Calculated properties

Crystal; Case; Method; Remark; Percentage change from bulk in the separation of cation layers 1 and 2 (labelled from the surface inwards, mean of upper and lower faces) [%]; Percentage change from bulk in the separation of cation layers 2 and 3 (labelled from the surface inwards, mean of upper and lower faces) [%]; Percentage change from bulk in the separation of cation layers 3 and 4 (labelled from the surface inwards, mean of upper and lower faces) [%]
isolated slab with 6 metal-atom layers built from bulk P21/c ZrO2 in the (100) orientation; with 2 × (O replaced by NH) on each face per 28 Å² cell; r²SCAN+rVV10; not checked against measurements; -5.8; -0.3; -0.3